Computed values

BiCaCr₂O₆ (Pmn2₁)
functional: HSE06
calculated VBM–CBM gap: 0.3 eV

LaYNi4In2 (Pmm2)
functional: r²SCAN
imaginary part of the dielectric constant due to interband transitions at 3 eV: 12
imaginary part of the dielectric constant due to interband transitions at 5 eV: 6.6

Bi₃C₂Sc₇ (Cmmm)
functional: r²SCAN
Vzz at the C nucleus: 0.43 ×10²¹ V/m²
carbon electric field gradient (EFG) asymmetry parameter: 0.69

CuInSn (F4̄3m)
functional: r²SCAN
V/N: 21 Å3/atom

CoPtP (P4/nmm)
functional: r²SCAN
avg. Im ε_inter for λ from 800 to 2500 nm: 30

SrAg2ZnAl (Imm2)
functional: r²SCAN
mean Sr Bader volume: 19.8 Å3
mean Ag Bader volume: 25.4 Å3
mean Zn Bader volume: 21.4 Å3
mean Al Bader volume: 17.7 Å3

OY (R3̄m)
functional: r²SCAN
V/N: 18 Å3/atom

Au₅GeSb₄ (I4/mmm)
functional: r²SCAN
calculated band-gap energy (incl. SOC): 0.00 eV